DFT results

| crystal | case | method | remark | result |
|---|---|---|---|---|
| wurtzite GaN with 33.3% In on the cation sublattice | (0001) film, equibiaxial strain -3%, one SQS realization, cell contents Ga32In16N48 | DFT-r2SCAN | the same calculation in r2SCAN+rVV10 missed its lab check | high-frequency dielectric constant perpendicular to the c axis 5.90; high-frequency relative permittivity ε∞ along c 6.36 |
| hcp Ru (11-24)[1-100] symmetric tilt grain boundary containing Ta | one solute per 0.65 nm² of boundary area | DFT-r2SCAN | not checked against measurements; the host has moments that may be an artifact | FS segregation energy with the solute in its most stable site on either fracture surface, substitutional site in bulk Ru as zero (negative = bound) -0.42 eV |
| SiO2 on the polar planes of GaN | Ga atom (bonded to 1 H at 1.74 Å and 4 N at 1.97 to 2.08 Å; bonded to the added H; 1.2 Å into the GaN from the interface at the N face (000-1) of GaN) at interstitial H (charge -1; 2.0 Å into the GaN from the interface at the N face (000-1) of GaN) in a stack | HSE06 ΔSCF | atoms' shifts narrowly missed their lab check; one small model of the interface | ΔEB(Ga 2p) with respect to the mean EB inside the GaN without the defect -0.42 eV |
| decomposition of surface-bound MoO2F2 to surface-bound MoO2F and fluorine adatom on Mo(110) | - | optB88-vdW//rev-vdW-DF2 | this method puts whole depositions too far uphill | energy change of the surface reaction, each species adsorbed on its own -0.27 eV |
| Zr(CH3NCH2)(N(CH3)2)2Cp adsorbed on Si-terminated ZrSi2(021) (axes c < a < b) | - | RPBE//rev-vdW-DF2 | the same calculation in rev-vdW-DF2 missed its lab check | ΔE_form (ref. Zr(s), CH4(g), NH3(g), H2(g)) 12.15 eV |
| an extra Mo atom in amorphous HfAl2O5 | charge +4, Fermi level at mid-gap, mean over cells' lowest sites | DFT-r2SCAN | not checked against measurements; a learned potential made the glass; the glass settled further in some cells | formation energy in the Mo-rich limit (bulk Mo reference) 2.86 eV; solution energy relative to an isolated Mo atom -2.76 eV |
| amorphous hydrogenated silicon carbide (a-SiC:H) containing 42 at.% hydrogen (Si40C44H60 model) | reaction Si-Si + HF → Si-F + H-Si of one molecule with one Si-Si bond, one typical scissile bond of 2.4 Å, first coordination shell of the attacked Si: 1 H, 1 C, 2 Si, of the leaving Si: 3 C, 1 Si at 89°, 111° and 119° from the bond | r2SCAN on r2SCAN+rVV10 geometries | barely checked against measurements; the glass is a bond-switching model; other bonds change too; probably about 0.2 eV too low, to judge by coupled cluster on molecules; the highest of 2 saddles | ETS (vs. free gas + empty glass) 1.68 eV; barrier height from the molecule's lowest-energy configuration adjacent to the bond 2.02 eV |
| W65C35 in the amorphous state | generated by melt quenching | r2SCAN on PBEsol geometries | some light atoms bonded to each other; a learned potential made the glass | rough relative contribution of tungsten to the PDOS at the Fermi level 94 %; rough relative contribution of carbon to the PDOS at the Fermi level 6 % |
| interstitial chlorine in amorphous InGaZnO4 | EF = E_CBM, μ = ½E(Cl2) | DFT-r2SCAN | a learned potential made the glass; not checked against measurements | formation energy standard deviation among defect sites, charge -1 0.47 eV |
| hydroxylated m-HfO2(-111) with 2.3 terminal and 2.3 bridging OH groups per nm² | band of the bend of OH bonded to two Hf (the 4th highest in wavenumber of 4 such; one mode per cell) at the reacting site after the step O-H* + Hf(OMe)4 → O-Hf(OMe)3* + MeOH, computational cell 1.3 nm² in area | rev-vdW-DF2 | such values missed their lab check in r2SCAN+rVV10; the product may have lower forms | harmonic vibrational wavenumber ν̃ 779 cm⁻¹ |
| Si(100)-(2×1), with one OH and one H on each dimer, and every OH on the same side of the row | reaction O-[C3H9Si]* + Ru(EtCp)2 → O-Ru(EtCp)* + [C3H9Si]EtCp (Ru(EtCp)2 = bis(ethylcyclopentadienyl)ruthenium) at a full inhibitor layer of (dimethylamino)trimethylsilane (bound by SiMe3(NMe2) + H* → SiC3H9* + C2H7N; 3.4 per nm²), less one molecule per cell,, 1.18 nm² cell, gas at 10 Pa | transition-state theory on optB88-vdW//r2SCAN+rVV10 | not checked against measurements; from a constrained structure, not a true saddle; the final products' energy is unknown; with estimated vibrations | log10 of the site-normalised net rate (s⁻¹) at 150 °C, parallel reactions not considered -48.3; log10 of the site-normalised net rate (s⁻¹) at 250 °C, parallel reactions not considered -39.6; log10 of the site-normalised net rate (s⁻¹) at 350 °C, parallel reactions not considered -33.8 |
| gas-phase dissociative attachment (e + TiCl(NH2)2 → NH2⁻ + TiCl(NH2)) | - | ωB97M-V//ωB97X-D3(BJ) | not checked against measurements | thermodynamic energy threshold E_thr at 0 K 3.30 eV |